Calculated properties

Task: estimate the PBE0-1/3 result for BiAgFr2Br5Cl (I4mm) (remark: doubtful: it includes the strain energy of another functional's geometry).
Answer: energy of mixing from Fr2AgBiCl6 and Fr2AgBiBr6 in the Fm-3m structure 2.025 meV/atom

Task: estimate the r2SCAN+D3(BJ)-ATM result for BiAgFr2Br2Cl4 (I4/mmm) (remark: doubtful: the cell and its end members may not have kept one structure).
Answer: energy of mixing from Fr2AgBiCl6 and Fr2AgBiBr6 in the Fm-3m structure 4.705 meV/atom